Computed values

Cl_i in a-In2O3, site average, E_F at the conduction-band edge, referenced to ½Cl2
functional: DD-PBE0
remark: a learned potential made the glass; not checked against measurements
formation energy (charge -1): -0.47 eV

COH/W(110) adsorption system
functional: r²SCAN+rVV10//rev-vdW-DF2
remark: the same calculation in rev-vdW-DF2 missed its lab check
formation energy (against CH4(g), H2O(g) and H2(g)): 0.67 eV

CC(CF3)O/Rh(211) adsorption system
functional: RPBE//rev-vdW-DF2
remark: the same calculation in rev-vdW-DF2 missed its lab check
formation energy (against CH4(g), H2O(g), HF(g) and H2(g)): 6.41 eV

SiCl2CH2CHCH2 on (010)-oriented NiSi with a mixed Ni/Si terminating layer (crystal axes chosen so that b < a < c)
functional: RPBE//rev-vdW-DF2
remark: the same calculation in rev-vdW-DF2 missed its lab check
formation energy (against CH4(g), SiH4(g), HCl(g) and H2(g)): 0.67 eV

an O vacancy near the interface of amorphous Al2O3 on amorphous InGaZn4O7, 2.6 Å into the amorphous InGaZn4O7 from interface 2, at a site bonded to 3 In, Fermi level at the VBM of amorphous InGaZn4O7, against O2 molecules
functional: HISS
remark: one site in one model; not converged with the cell's size; a lower structure may be missing; not checked against measurements
formation energy (charge +2): -2.07 eV

interstitial H near the interface of pseudomorphic Al0.5Ga0.5N on GaN(0001), 2.4 Å into the Al0.5Ga0.5N from interface 1, the Ga face, (0001), of GaN against Al0.5Ga0.5N, bonded to 1 N at charge +1, bonded to 2 Al + 1 Ga at charge -1, Fermi level at the VBM of GaN, against H2 molecules
functional: HSE06
remark: one site in one model; its depth differs with its charge; not checked against measurements
formation energy (charge +1): -0.68 eV

Co(NO) adsorbed on Al/Co-terminated CoAl(110)
functional: optB88-vdW//rev-vdW-DF2
remark: the same calculation in rev-vdW-DF2 missed its lab check
formation energy (against Co(s), NH3(g), H2O(g) and H2(g)): 2.43 eV

CH3CNHCH2 adsorbed on Ru(10-15)
functional: r²SCAN+rVV10//rev-vdW-DF2
remark: the same calculation in rev-vdW-DF2 missed its lab check
formation energy (against CH4(g), NH3(g) and H2(g)): 2.01 eV

CH2C(CH2)NH* on Al-terminated θ-CuAl2(001)
functional: RPBE//rev-vdW-DF2
remark: the same calculation in rev-vdW-DF2 missed its lab check; the surface itself rearranges
formation energy (against CH4(g), NH3(g) and H2(g)): 2.84 eV

Ti(NH2)Br3* on N/Ti-terminated TiN(100)
functional: optB88-vdW//rev-vdW-DF2
remark: the same calculation in rev-vdW-DF2 missed its lab check
formation energy (against Ti(s), HBr(g), NH3(g) and H2(g)): -8.46 eV

ScCp adsorbed on Al/Sc-terminated Al3Sc(111) precovered with 13.8 Al per nm², surface cell area 1.16 nm²
functional: rev-vdW-DF2
remark: this method missed its lab check on clean surfaces
formation energy (against Sc(s), CH4(g) and H2(g)): 3.85 eV
change in adsorption energy from the clean surface (positive if weaker): 0.28 eV

N vacancy near the SiO2/Si3N4 interface, 2.4 Å from interface 2 on the amorphous Si3N4 side, bonded to 3 Si atoms, E_F at the valence-band top of amorphous Si3N4, relative to molecular N2
functional: HISS
remark: one site in one model; not checked against measurements
formation energy (charge +1): 2.73 eV
formation energy (charge 0): 5.67 eV
formation energy (charge -1): 8.94 eV

Mo(CH3NCH2)(N(CH3)2)3 adsorbed on Mo/N-terminated β-Mo2N(001)
functional: optB88-vdW//rev-vdW-DF2
remark: the same calculation in rev-vdW-DF2 missed its lab check
formation energy (against Mo(s), CH4(g), NH3(g) and H2(g)): 4.68 eV

Al(CH3)2ClI adsorbate on γ-phase TiAl(110) with Al termination
functional: optB88-vdW//rev-vdW-DF2
remark: the same calculation in rev-vdW-DF2 missed its lab check
formation energy (against Al(s), CH4(g), HCl(g), HI(g) and H2(g)): -2.82 eV

F dopant at the O site of amorphous In-Ga-O with cation ratio In:Ga = 1:1, average over 4 sites with 2 In and 1 Ga in the defect anion's first shell, ε_F at the CBM, chemical potentials ½E(F2) and ½E(O2)
functional: HSE06
remark: a learned potential made the glass; not checked against measurements; some sites trap no further electrons
formation energy (charge +1): -0.71 eV

substitutional N at the O site in low-density amorphous InGaZnO4 (ρ = 4.75 g/cm³), oxygen position formerly bound to gallium (1.80 Å) and zinc (1.91, 2.10 Å), electron chemical potential at the CBM, atomic references ½N2 and ½O2
functional: r²SCAN
remark: a learned potential made the glass; not checked against measurements, and a related check on crystals missed; a single hole may be bound too weakly; one site in one model
formation energy (charge 0): 4.34 eV

molecular O2 trapped interstitially in an amorphous In/Ga/Zn oxide, In:Ga:Zn = 4:2:3, at a site beside a void where it rests at charge 0 as a triplet O2 molecule, with O bonded to In at 2.51 Å, In at 2.64 Å, and O bonded to no metal, Fermi level at the conduction band minimum, against O2 gas
functional: HSE06 (relaxed in HSE06)
remark: a learned potential made the glass; not checked against measurements, and a related check on crystals missed; without dispersion; one site in one model
formation energy (charge 0): 1.86 eV
formation energy (charge -1): 1.12 eV
formation energy (charge -2): 0.90 eV

N_O in amorphous In-Ga-Zn-O (In:Ga:Zn = 1:1:4), mean over sites, Fermi level at the conduction band minimum, against ½N2 and ½O2
functional: HISS
remark: a learned potential made the glass; not checked against measurements, and a related check on crystals missed; a single hole may be bound too weakly
formation energy (charge 0): 4.73 eV

SiBr3/Mo(110) adsorption system
functional: r²SCAN+rVV10//rev-vdW-DF2
remark: the same calculation in rev-vdW-DF2 missed its lab check; some starts fell apart, so it may be short-lived
formation energy (against HBr(g), SiH4(g) and H2(g)): -4.00 eV

CH* on Hf/N-terminated HfN(100)
functional: r²SCAN+rVV10//rev-vdW-DF2
remark: the same calculation in rev-vdW-DF2 missed its lab check; the program warned about an electronic state
formation energy (against CH4(g) and H2(g)): 2.09 eV

Cl on O's site in amorphous In-Ga oxide (In:Ga = 1:2), at an O site originally bonded to Ga at 1.82 Å, In at 2.10 Å, In at 2.21 Å, Fermi level at the conduction band minimum, against ½Cl2 and ½O2
functional: HISS
remark: a learned potential made the glass; not checked against measurements; one site in one model; includes a lasting rearrangement of the glass
formation energy (charge -1): 2.43 eV

CoO(tmeda) adsorbed on Co(0001), tmeda: tetramethylethylenediamine
functional: rev-vdW-DF2
remark: this method missed its lab check
formation energy (against Co(s), CH4(g), NH3(g), H2O(g) and H2(g)): 4.26 eV

CpAl(CH3CH(CH2)CH3)2 on Al/Rh-terminated RhAl(110)
functional: optB88-vdW//rev-vdW-DF2
remark: the same calculation in rev-vdW-DF2 missed its lab check; some starts fell apart, so it may be short-lived
formation energy (against Al(CH3CH(CH2)CH3)2Cp(g)): -2.47 eV
formation energy (against Al(s), CH4(g) and H2(g)): 8.19 eV

(N2)_i in a-InGaO (In:Ga = 2:1), at a site next to a void, relaxing in charge state 0 to molecular N2 with one N not bonded to any metal and the other bonded to In at 2.48 Å, Fermi level at the CBM, relative to N2 gas
functional: DD-PBE0
remark: a learned potential made the glass; not checked against measurements; without dispersion; one site in one model
formation energy (charge 0): 2.78 eV